Simulation summary

DFT (r2SCAN) run on carbon (C) (space group #227), Fᵢ, charge state -1 (remark: rough, as an atom is too loosely held to be harmonic) finished: F–C stretching force constant for the nearest C atom = 29.4 eV/Å², radial F–C force constant kr (2nd closest neighbouring C atom) = 7.3 eV/Å², spring constant for stretching between fluorine and the 3rd closest carbon atom = 10.1 eV/Å², F–C stretching force constant for the 4th to 5th nearest C atoms = 12.8 eV/Å²